Calculated properties

amorphous In-Zn oxide (In:Zn = 1:2), Zn atom (bonded to 5 O; to 4 O without the defect; 2.70 Å from the defect) at an O vacancy (charge +2; the missing O was bonded to 2 In and 2 Zn; nearest metals Zn at 2.2 Å, Zn at 2.7 Å, In at 2.8 Å, In at 3.0 Å and Zn at 3.1 Å)
functional: r²SCAN
remark: not checked against measurements; a learned potential made the glass; without the cell's charged background, about 0.2 eV higher per unit of positive charge; with the core hole its sign may differ
initial-state ΔBE(Zn 1s) vs. the Zn mean in the defect-free film: -0.10 eV
defect-induced initial-state shift in the Zn 1s binding energy of the same atom: 0.13 eV

indium zinc oxide (amorphous, 1 In per 3 Zn), Zn atom (bonded to 4 O; 3.69 Å from the defect) at an O vacancy (charge +2; the missing O was bonded to 1 In and 3 Zn; nearest metals Zn at 2.2 Å, Zn at 2.2 Å, In at 2.6 Å, Zn at 2.6 Å and Zn at 3.5 Å)
functional: r²SCAN
remark: not checked against measurements; a learned potential made the glass; without the cell's charged background, about 0.2 eV higher per unit of positive charge; with the core hole its sign may differ
initial-state ΔBE(Zn 1s) vs. the Zn mean in the defect-free film: -0.09 eV
defect-induced initial-state shift in the Zn 1s binding energy of the same atom: -0.12 eV

a-InGaZnO (In:Ga:Zn = 1:3:6), Zn atom (bonded to 4 O; 2.42 Å from the defect) at interstitial H (charge -1; as a hydroxyl; nearest metals Zn at 2.3 Å, Zn at 2.4 Å, Ga at 2.6 Å, Zn at 2.6 Å and In at 3.0 Å)
functional: r²SCAN
remark: not checked against measurements; a learned potential made the glass; metals trap two of the electrons, and in HSE06 such forms are almost never as stable as charge +1; includes a lasting rearrangement of the glass; without the cell's charged background, about 0.2 eV higher per unit of positive charge; with the core hole its sign may differ
initial-state ΔBE(Zn 1s) vs. the Zn mean in the defect-free film: 0.26 eV
defect-induced initial-state shift in the Zn 1s binding energy of the same atom: -0.44 eV

a-InGaZnO4 obtained at a quenching rate of 3 K ps⁻¹, Zn atom (bonded to 4 O and 1 H; to 4 O without the defect; 1.73 Å from the defect) at an O vacancy holding one H (charge -1; as H on metal; the missing O was bonded to 1 In, 1 Ga and 1 Zn; nearest metals Zn at 1.7 Å, In at 2.0 Å, Ga at 2.6 Å, Ga at 3.4 Å and Ga at 3.6 Å)
functional: r²SCAN
remark: not checked against measurements; a learned potential made the glass; metals trap two of the electrons, and in HSE06 such forms are almost never as stable as charge +1; without the cell's charged background, about 0.2 eV higher per unit of positive charge; with the core hole its sign may differ
initial-state ΔBE(Zn 1s) vs. the Zn mean in the defect-free film: 0.03 eV
defect-induced initial-state shift in the Zn 1s binding energy of the same atom: 0.28 eV

gallium zinc oxide (amorphous, 1 Ga per 1 Zn), Zn atom (with a share of the trapped electrons; neighbours O at 1.89, 1.93 and 2.18 Å; nearest metal Ga at 2.40 Å; 4.86 Å from the defect) at interstitial H (charge -1; as a hydroxyl; nearest metals Zn at 2.4 Å, Ga at 2.4 Å, Zn at 2.4 Å, Zn at 2.6 Å and Ga at 3.2 Å)
functional: r²SCAN
remark: not checked against measurements; a learned potential made the glass; metals trap two of the electrons; includes a lasting rearrangement of the glass; without the cell's charged background, about 0.2 eV higher per unit of positive charge; with the core hole its sign may differ
initial-state ΔBE(Zn 1s) vs. the Zn mean in the defect-free film: 0.36 eV
defect-induced initial-state shift in the Zn 1s binding energy of the same atom: 0.32 eV

gallium zinc oxide (amorphous, 2 Ga per 1 Zn), Zn atom (with a share of the trapped electrons; neighbours O at 1.99, 2.00 and 2.06 Å; nearest metal Ga at 2.56 Å; 4.32 Å from the defect) at interstitial H (charge -1; as a hydroxyl; nearest metals Ga at 2.4 Å, Ga at 2.4 Å, Ga at 2.7 Å, Zn at 2.8 Å and Ga at 3.1 Å)
functional: r²SCAN
remark: not checked against measurements; a learned potential made the glass; metals trap two of the electrons; includes a lasting rearrangement of the glass; without the cell's charged background, about 0.2 eV higher per unit of positive charge; with the core hole its sign may differ
initial-state ΔBE(Zn 1s) vs. the Zn mean in the defect-free film: 0.14 eV
defect-induced initial-state shift in the Zn 1s binding energy of the same atom: 0.77 eV

indium zinc oxide (amorphous, 2 In per 1 Zn), Zn atom (neighbours O at 1.97, 2.00 and 2.03 Å; H at 1.64 Å; nearest metal Zn at 2.97 Å; 1.64 Å from the defect) at interstitial H (charge -1; as H on metal; nearest metals Zn at 1.6 Å, Zn at 1.8 Å, Zn at 2.9 Å, In at 2.9 Å and In at 3.1 Å)
functional: r²SCAN
remark: not checked against measurements; a learned potential made the glass; usually not the lowest form at this charge; without the cell's charged background, about 0.2 eV higher per unit of positive charge; with the core hole its sign may differ
initial-state ΔBE(Zn 1s) vs. the Zn mean in the defect-free film: 0.55 eV
defect-induced initial-state shift in the Zn 1s binding energy of the same atom: 0.02 eV

indium zinc oxide (amorphous, 1 In per 5 Zn), Zn atom (bonded to 5 O; to 4 O without the defect; 2.41 Å from the defect) at interstitial H (charge -1; as a hydroxyl; nearest metals Zn at 2.4 Å, Zn at 2.4 Å, Zn at 2.7 Å, Zn at 2.7 Å and Zn at 3.0 Å)
functional: r²SCAN
remark: not checked against measurements; a learned potential made the glass; it may ionize in a larger cell; metals trap two of the electrons, and in HSE06 such forms are almost never as stable as charge +1; includes a lasting rearrangement of the glass; without the cell's charged background, about 0.2 eV higher per unit of positive charge; with the core hole its sign may differ
initial-state ΔBE(Zn 1s) vs. the Zn mean in the defect-free film: -0.20 eV
defect-induced initial-state shift in the Zn 1s binding energy of the same atom: 0.05 eV

a-InGaZnO (In:Ga:Zn = 1:1:2), Zn atom (bonded to 4 O; 2.59 Å from the defect) at interstitial H (charge +1; as a hydroxyl; nearest metals Zn at 2.4 Å, Zn at 2.6 Å, Zn at 2.8 Å, Ga at 2.9 Å and In at 3.0 Å)
functional: r²SCAN
remark: not checked against measurements; a learned potential made the glass; includes a lasting rearrangement of the glass; without the cell's charged background, about 0.2 eV higher per unit of positive charge; with the core hole its sign may differ
initial-state ΔBE(Zn 1s) vs. the Zn mean in the defect-free film: 0.07 eV
defect-induced initial-state shift in the Zn 1s binding energy of the same atom: 0.42 eV

amorphous In-Ga-Zn oxide (In:Ga:Zn = 4:1:1), Zn atom (neighbours O at 1.98, 1.98, 2.03 and 2.05 Å; nearest metal Zn at 3.04 Å; 2.46 Å from the defect) at an O vacancy (charge +2; the missing O was bonded to 3 In and 2 Zn; nearest metals In at 2.3 Å, Zn at 2.5 Å, In at 2.5 Å, Zn at 2.5 Å and In at 2.6 Å)
functional: r²SCAN
remark: not checked against measurements; a learned potential made the glass; includes a lasting rearrangement of the glass; without the cell's charged background, about 0.2 eV higher per unit of positive charge; with the core hole its sign may differ
initial-state ΔBE(Zn 1s) vs. the Zn mean in the defect-free film: 0.29 eV
defect-induced initial-state shift in the Zn 1s binding energy of the same atom: 0.54 eV

gallium zinc oxide (amorphous, 5 Ga per 1 Zn), Zn atom (neighbours O at 1.91, 1.96, 2.02 and 2.05 Å; nearest metal Ga at 2.72 Å), pristine, quenched model 6
functional: r²SCAN
remark: not checked against measurements; a learned potential made the glass
initial-state ΔBE(Zn 1s) vs. the Zn mean in the defect-free film: 0.07 eV

amorphous In-Zn oxide (In:Zn = 1:1), Zn atom (bonded to 4 O; 3.41 Å from the defect) at interstitial H (charge -1; as H on metal; nearest metals In at 1.8 Å, In at 1.9 Å, Zn at 2.9 Å, Zn at 3.0 Å and Zn at 3.2 Å)
functional: r²SCAN
remark: not checked against measurements; a learned potential made the glass; usually not the lowest form at this charge; without the cell's charged background, about 0.2 eV higher per unit of positive charge; with the core hole its sign may differ
initial-state ΔBE(Zn 1s) vs. the Zn mean in the defect-free film: 0.14 eV
defect-induced initial-state shift in the Zn 1s binding energy of the same atom: 0.02 eV

amorphous In-Ga-Zn oxide (In:Ga:Zn = 5:1:6), Zn atom (bonded to 5 O; to 6 O without the defect; 3.53 Å from the defect) at an O vacancy (charge +2; the missing O was bonded to 1 In, 1 Ga and 2 Zn; nearest metals Zn at 1.9 Å, Zn at 2.2 Å, Ga at 2.4 Å, In at 2.6 Å and Zn at 3.1 Å)
functional: r²SCAN
remark: not checked against measurements; a learned potential made the glass; without the cell's charged background, about 0.2 eV higher per unit of positive charge; with the core hole its sign may differ
initial-state ΔBE(Zn 1s) vs. the Zn mean in the defect-free film: 0.04 eV
defect-induced initial-state shift in the Zn 1s binding energy of the same atom: -0.27 eV

gallium zinc oxide (amorphous, 1 Ga per 5 Zn), Zn atom (bonded to 4 O; 3.38 Å from the defect) at interstitial H (charge +1; as a hydroxyl; nearest metals Zn at 2.4 Å, Zn at 2.5 Å, Zn at 2.6 Å, Zn at 2.8 Å and Zn at 2.8 Å)
functional: r²SCAN
remark: not checked against measurements; a learned potential made the glass; without the cell's charged background, about 0.2 eV higher per unit of positive charge; with the core hole its sign may differ
initial-state ΔBE(Zn 1s) vs. the Zn mean in the defect-free film: 0.18 eV
defect-induced initial-state shift in the Zn 1s binding energy of the same atom: -0.04 eV

amorphous In-Ga-Zn oxide (In:Ga:Zn = 2:1:3), Zn atom (bonded to 4 O; 3.64 Å from the defect) at an O vacancy holding one H (charge -1; as H on metal; the missing O was bonded to 2 In, 1 Ga and 1 Zn; nearest metals In at 1.8 Å, In at 2.2 Å, Ga at 2.4 Å, Zn at 2.8 Å and Zn at 3.4 Å)
functional: r²SCAN
remark: not checked against measurements; a learned potential made the glass; it may ionize in a larger cell; metals trap two of the electrons, and in HSE06 such forms are almost never as stable as charge +1; includes a lasting rearrangement of the glass; without the cell's charged background, about 0.2 eV higher per unit of positive charge; with the core hole its sign may differ
initial-state ΔBE(Zn 1s) vs. the Zn mean in the defect-free film: 0.09 eV
defect-induced initial-state shift in the Zn 1s binding energy of the same atom: 0.04 eV

amorphous In-Ga-Zn oxide (In:Ga:Zn = 5:1:3), Zn atom (neighbours O at 1.94, 1.96 and 1.97 Å; H at 1.64 Å; nearest metal Zn at 2.89 Å; 1.64 Å from the defect) at an O vacancy holding one H (charge -1; as H on metal; the missing O was bonded to 2 In and 2 Zn; nearest metals In at 1.6 Å, In at 2.0 Å, Zn at 2.1 Å, Zn at 3.2 Å and Zn at 3.5 Å)
functional: r²SCAN
remark: not checked against measurements; a learned potential made the glass; metals trap two of the electrons, and in HSE06 such forms are almost never as stable as charge +1; without the cell's charged background, about 0.2 eV higher per unit of positive charge; with the core hole its sign may differ
initial-state ΔBE(Zn 1s) vs. the Zn mean in the defect-free film: 0.47 eV
defect-induced initial-state shift in the Zn 1s binding energy of the same atom: 0.60 eV